DFT results

* (110)-oriented B2 VRu surface: r2SCAN surface energy 2.61 J/m²
* (001)-oriented CuMg(OH)4 surface (P-1): r²SCAN+U+rVV10 surface energy 0.34 J/m²
* (02-21)-oriented GeSi surface (R-3m): r2SCAN surface energy 1.39 J/m²
* (107)-oriented Pd3Pb3Bi4 surface (I4/m): r²SCAN+rVV10 surface energy 0.69 J/m²
* (100)-oriented Ti3W3Re3Pd surface (P4/mmm): r2SCAN surface energy 3.14 J/m²
* (331)-oriented NiRu8Zn7Sb8 surface (Fm-3m), NM calculation: r²SCAN+rVV10 surface energy 1.64 J/m²
* (203)-oriented ZnPdO2 surface (P42/mmc): r2SCAN surface energy 1.34 J/m²
* Ni(NO3)2 (P-1), (10-1) surface: r²SCAN+U+rVV10 surface energy 0.33 J/m²
* CsLuO2 (I-42d), (101) surface: r2SCAN surface energy 0.81 J/m²
* (11-20)-oriented AgTe surface (P-3m1): r²SCAN+D4 surface energy 0.18 J/m²
* (103)-oriented Zn2GeTe4 surface (I-4): r²SCAN+rVV10 surface energy 0.52 J/m²
* wurtzite BAs (P63mc), (11-20) surface: r²SCAN+rVV10 surface energy 1.54 J/m²
* (110)-oriented chalcopyrite ZnSiN2 surface: r²SCAN+rVV10 surface energy 2.57 J/m²
* (21-30)-oriented Ba3Ca4H12BrCl surface (P-6): r2SCAN surface energy 0.47 J/m²
* (12-32)-oriented Tb3Au3GeSb3 surface (R3c): r2SCAN surface energy 0.94 J/m²
* NbMo7 (P4/mmm), (113) surface: r2SCAN surface energy 3.22 J/m²